At the PBE0 level, the (v_{Hf}–H_{i}) defect complex in monoclinic HfO2 (remark: the host may rearrange around v_Hf(-2)) shows a binding energy of the complex (energy cost of separating the pair) for v_{Hf}^2- + H_{i}^+ → (v_{Hf}–H_{i})^- of 2.08 eV.